Simulation summary

Ruddlesden-Popper Sr2TiO4, stress-free, space group I4/mmm
functional: DFT-PBEsol
remark: not checked against measurements
lowest zone-center optical phonon (28-atom cell, no LO-TO splitting): 69 cm-1
highest zone-center optical phonon (28-atom cell, no LO-TO splitting): 814 cm-1

perovskite SrTiO3 with 2 Y for Sr and 1 Sr vacancy in 8 formula units, lowest arrangement found, stress-free, space group Pmm2
functional: DFT-PBEsol
remark: not checked against measurements
lowest zone-center optical phonon (39-atom cell, no LO-TO splitting): 54 cm-1
highest zone-center optical phonon (39-atom cell, no LO-TO splitting): 818 cm-1

perovskite SrTiO₃ with 3 Sr replaced by Ba in a supercell of 4 formula units, lowest arrangement found, (111) film at +2% biaxial strain, space group Pm
functional: DFT-PBEsol
remark: not checked against measurements; for one orientation of the dopants
lowest zone-center optical phonon (20-atom cell, no LO-TO splitting): 77 cm-1
highest zone-center optical phonon (20-atom cell, no LO-TO splitting): 768 cm-1

rutile TiO₂ with 2 Al_Ti and 1 V_O per 16-f.u. cell, (110) film commensurately strained to a RuO₂ substrate, minimum-energy configuration among those examined, Cm symmetry
functional: DFT-PBEsol
remark: not checked against measurements; the rutile cell can't hold a distortion that may lower it; for one orientation of the dopants
lowest zone-center optical phonon (47-atom cell, no LO-TO splitting): 57 cm-1
highest zone-center optical phonon (47-atom cell, no LO-TO splitting): 872 cm-1

TiO₂ in the rutile structure with In on 2 of the Ti sites and H on 2 of the interstitial sites in 8 formula units, lowest arrangement found, stress-free, space group Ima2
functional: DFT-PBEsol
remark: not checked against measurements
lowest zone-center optical phonon (26-atom cell, no LO-TO splitting): 72 cm-1
highest zone-center optical phonon (26-atom cell, no LO-TO splitting): 3490 cm-1

(110) SrTiO₃/CaZrO₃ perovskite SL, 1 and 1 cation planes in turn, stress-free, space group Ccc2
functional: DFT-PBEsol
remark: not checked against measurements
lowest zone-center optical phonon (40-atom cell, no LO-TO splitting): 68 cm-1
highest zone-center optical phonon (40-atom cell, no LO-TO splitting): 799 cm-1

rutile TiO₂ with 2 La_Ti and 1 V_O per 8-f.u. cell, film orientation: (110), biaxial strain: +2%, space group: P1, configuration: lowest in energy found
functional: DFT-PBEsol
remark: not checked against measurements; the rutile cell is partly reconstructed; for one orientation of the dopants
lowest zone-center optical phonon (23-atom cell, no LO-TO splitting): 74 cm-1
highest zone-center optical phonon (23-atom cell, no LO-TO splitting): 834 cm-1

hafnium-alloyed rutile TiO₂ containing 1 Hf in place of Ti per 8 formula units, epitaxial (110) film at +2% misfit strain, monoclinic Cm
functional: DFT-PBEsol
remark: not checked against measurements; for one orientation of the dopants
lowest zone-center optical phonon (24-atom cell, no LO-TO splitting): 53 cm-1
highest zone-center optical phonon (24-atom cell, no LO-TO splitting): 796 cm-1

rutile TiO2 with 4 Zr for Ti in 8 formula units, one quasi-random cell, stress-free, space group P1
functional: DFT-PBEsol
remark: not checked against measurements
lowest zone-center optical phonon (24-atom cell, no LO-TO splitting): 52 cm-1
highest zone-center optical phonon (24-atom cell, no LO-TO splitting): 795 cm-1

perovskite SrTiO3 with 1 Al for Ti and 1 interstitial H in 8 formula units, lowest arrangement found, stress-free, space group P1
functional: DFT-PBEsol
remark: not checked against measurements
lowest zone-center optical phonon (41-atom cell, no LO-TO splitting): 30 cm-1
highest zone-center optical phonon (41-atom cell, no LO-TO splitting): 3272 cm-1

TiO₂ with a rutile-type crystal structure, (110) film strained 25% of the way to the lattice of RhO2, space group Ima2
functional: DFT-PBEsol
remark: not checked against measurements; its symmetry isn't settled; a negative frequency is imaginary
lowest zone-center optical phonon (24-atom cell, no LO-TO splitting): -14 cm-1
highest zone-center optical phonon (24-atom cell, no LO-TO splitting): 796 cm-1

TiO₂ in the rutile structure with La on 1 of the Ti sites and H on 1 of the interstitial sites in 16 formula units, lowest-energy configuration found, zero stress, space group P1
functional: DFT-PBEsol
remark: not checked against measurements; the rutile cell is partly reconstructed; the rutile cell can't hold a distortion that may lower it
lowest zone-center optical phonon (49-atom cell, no LO-TO splitting): 43 cm-1
highest zone-center optical phonon (49-atom cell, no LO-TO splitting): 3147 cm-1